DFT results

* WMnF$_6$ (space group R$\bar{3}$): r²SCAN ρ 5.17 g cm⁻³, decomposition energy (negative if stable) 59 meV atom⁻¹, cohesive energy 4.77 eV atom⁻¹